{"compound": "monoclinic HfO2", "system": "La(Hf)-W(Hf) associate, charge -2, spin 3/2, about C1 symmetry, nucleus: Hf with 7 O at 2.04 to 2.23 Å, 3.35 Å from the atom with the most spin", "method": "PBEsol on HSE06 geometries", "Voronoi atomic spin population ρ [electrons]": 0.016}